Within r²SCAN, a dilute Ta dopant in hexagonal LiTbGe (P-62m) (remark: it replaces Li; with a chemical potential of -0.42 eV for the replaced atom) is found to have a heat of solution with respect to the pure elemental solute of 1.39 eV.
Within r²SCAN, a random alloy of Ga0.75P0.25N (P63mc) (remark: The cell didn't keep the structure that is given, since its atoms moved up to 1.6 Å from their sites, so its values are those of a distorted form) is found to have an average Ga–N bond length of 2.00 Å and an average P–N bond length of 2.04 Å.
Within r2SCAN+rVV10, orthorhombic Ba2LaAlTe5 (010) (Cmc21) (top layer LaTe, then Te) is found to have an E_surf of 0.49 J m⁻².
rhombohedral FrSbO3 (R-3) was studied in r2SCAN+rVV10, where its energy of exfoliation equals 9.4 meV/Å^2, its exfoliation energy per atom equals 24 meV atom⁻¹ and its ionization potential (IP) of the isolated layer equals 4.00 eV.